rev-vdW-DF2 run on 1T-CrTe2, bromine at the tellurium position, 1 in 18 finished: length of lattice vector a = 3.795 angstrom, unit cell dimension c = 6.076 angstrom, ⟨dNN⟩ (dopant site, 3-fold coordination) = 2.606 angstrom, relative change in mean atomic volume = 0.182 %
DFT-PBE run on tetragonal IrPt3 (space group P4/mmm, No. 123) finished: V/N = 15 A^3/atom
PBE+D3(BJ) run on monoclinic WReS2Te2 (space group Pm, No. 6), two-dimensional crystal, 1 layer (remark: doubtful) finished: work function = 3.9 eV
DFT-PBEsol run on CoSi2, thin (110)-oriented layer, about 11 Å thick, with Pt for the outermost Si finished: average distance from each atom to its closest neighbor = 2.274 angstrom, height difference Δz between the highest and lowest atoms = 9.567 angstrom, substituent–host nearest-neighbor distance in the film = 2.345 angstrom
RPBE run on tetragonal HfTiNbN3 (space group I4mm, No. 107), (110) facet, 6.6 Å film finished: calculated bandgap = 0.0 eV
DFT-HSE06 run on spinel Y2ZnS4 finished: calculated bandgap = 1.6 eV
DFT-PBE run on orthorhombic Cs2PbCdBr3Cl3 (space group Pmmm, No. 47) (remark: doubtful: it includes the strain energy of another functional's geometry) finished: E_form = -1.5 eV/atom
DFT-r2SCAN run on trigonal InGa5Al3Sb3As6 (space group P31m, No. 157) (remark: doubtful: it includes the strain energy of another functional's geometry) finished: mixing energy relative to Ga2AlSbAs2 and In2AlSbAs2 in the P3m1 structure = -7.519 meV per atom